At the HSE06+D3 level, YSI (R3m) shows a total magnetic moment per atom of 0.00 Bohr magnetons per atom.